Computed values

| formula | symmetry | system | theory | remark | magnetic moment per atom [μB per atom] | measured |
|---|---|---|---|---|---|---|
| tetragonal TaMnRh6 | P4/mmm, No. 123 | - | PBEsol | - | 0.3 | - |
| rhombohedral V9Cr4 | R-3m, No. 166 | on the lattice of V9W4 | PBEsol | - | 0.1 | - |
| trigonal CsKRhF6 | P3m1, No. 156 | - | r2SCAN | - | 0.1 | - |
| Heusler NbCo2Sn | - | - | PBEsol | - | 0.4 | saturation moment per atom = 0.172 μB |
| hexagonal manganese carbodiimide | P6_3/mmc, No. 194 | on the lattice of CoCN2 | PBEsol+SOC | - | 0.7 | - |
| trigonal SrCoPdO6 | P-31m, No. 162 | -1% uniaxial strain along [0001] | optPBE-vdW | doubtful: a missing or small moment may come from starting with too little spin, or none | 0.2 | - |
| hexagonal NbWMo2Co12 | P-6m2, No. 187 | - | PBEsol | - | 0.2 | - |
| titanium(III) chloride | - | 2D form, +1% uniaxial strain along a shortest lattice vector | PBEsol | - | 0.0 | - |
| tetragonal BaCeCo2O6 | P4/mmm, No. 123 | at 6 GPa | HSE06 | - | 0.0 | - |
| cubic TiMnCo4 | F-43m, No. 216 | - | LDA | - | 1.1 | - |
| tetragonal WFe2Ni | P4/mmm, No. 123 | - | LDA | - | 0.0 | - |
| B2 uranium antimonide | - | - | MS0 | - | 1.5 | - |
| tetragonal C4H12Br2CuN20 | P4nc, No. 104 | on the lattice of C4H12Cl2CuN20 | r²SCAN+D3(BJ) | - | 0.0 | - |
| trigonal Zn3Mn3Se2Te4 | P3m1, No. 156 | - | vdW-DF | - | 1.2 | - |
| rhombohedral Bi2RuAlO6 | R-3, No. 148 | - | LDA (VWN) | - | 0.1 | - |
| hexagonal PtNi7 | P-6m2, No. 187 | +2.4% biaxial strain in the (0001) plane | HSE06 | doubtful: the cells may be in different spin or electronic states, so their differences needn't come from the stated change | 0.8 | - |
| rhombohedral erbium oxyfluoride | - | - | LDA (VWN) | - | 1.0 | - |
| Co2CrGaO6 | R3 | +0.8% biaxial strain in the (0001) plane | vdW-DF-C09 | - | 0.3 | - |
| monoclinic Fe2RuNi2Cu | C2, No. 5 | spins parallel | r2SCAN | - | 1.1 | - |
| RbCrSe2 | C2/c | - | r²SCANh | - | 0.0 | - |
| tetragonal Ta2FeCu | P4/mmm, No. 123 | - | r2SCAN | - | 0.3 | - |
| monoclinic VSSe | Cm, No. 8 | - | rev-vdW-DF2 | - | 0.3 | - |
| tetragonal CrCo4Ga3 | P4/mmm, No. 123 | at 8 GPa | PBEsol | - | 0.4 | CoCr0.25Ga0.75 (alloy) at ambient pressure: saturation moment per atom = 0.35 μB (0 K, quenched, bulk magnetic measurements) |
| monoclinic Fe3Ru5 | P2/m, No. 10 | - | PBEsol | - | 0.0 | - |
| tetragonal CsFeSb | P4/nmm, No. 129 | at 4 GPa | mBEEF | - | 0.0 | - |
| orthorhombic UFeS3 | Cmcm, No. 63 | +2.4% uniaxial strain along [001] | HSE06 | doubtful: it relaxed to a cell whose proportions differ from the given one's by over 8% | 1.2 | - |
| monoclinic Mg2Mn4Se4TeS | Cm, No. 8 | - | TASK | - | 1.7 | - |
| tetragonal Ag2FeCuP2O8 | P-4, No. 81 | on the lattice of Ag2FeCuAs2O8 | AM05 | - | 0.4 | - |
| monoclinic Pt2Co3Ni2Al7 | P2/m, No. 10 | - | PBEsol+SOC | - | 0.1 | - |
| Cs3FeS4 | I4/mmm | - | vdW-DF-C09 | not the ground state | 0.5 | - |
| tetragonal Cs2RhF5 | P4/mmm, No. 123 | - | WC | - | 0.0 | - |
| cubic CoFe7 | Fm-3m, No. 225 | - | PBEsol | doubtful | 0.4 | - |